Computed values

Q: What does DFT-r2SCAN give for rhombohedral SnSi8C in R3m, no. 160?
A: The density of states within about 0.2 eV of the Fermi level is 0.097 states/eV per atom.

Q: What does DFT-r2SCAN give for rhombohedral Li2Hg2PSb in R3m, no. 160?
A: The density of states within about 0.2 eV of the Fermi level is 0.065 states/eV per atom.